First-principles data

r²SCAN predicts that VMo2S4 [C2/m] has an elongation of the Wulff shape of 1.06, an ECS flatness of 1.7, a proportion of the equilibrium particle surface occupied by the dominant facet type of 43 %, a ⟨γ⟩_Wulff of 0.72 J/m², an E_f of a 5 nm nanoparticle of -0.878 eV atom⁻¹ and an ECS sphericity of 0.84.
r²SCAN gives trigonal Ir2ZnAl2 [P-3m1] a formation energy per atom of -0.61 eV atom⁻¹.
r²SCAN predicts that a (0001)-oriented trigonal Ca7Bi2TeI6 surface [P-31m] has a γ_surf of 0.30 J/m².
r²SCAN gives monoclinic Ta2WS6 [Cm] a formation energy per atom of -1.09 eV atom⁻¹.
HSE06 gives LaTa2O5N [Pnma] a theoretical smallest direct gap of 3.37 eV, a theoretical density of 8.42 g/cc and a signed distance to the hull of all other phases (positive above) of 46 meV atom⁻¹.
r2SCANh predicts that orthorhombic In8V7O28(PO4) [Cmm2] has a formation energy per atom of -2.28 eV atom⁻¹.
r²SCAN gives Ag4MgCd8In3Se15I [Pm] a shear elastic modulus of 13 GPa and an E of 37 GPa.
r2SCAN+rVV10 gives tetragonal KAgIn2S4 [I-42m] a magnetization M of 0.00 μB/atom.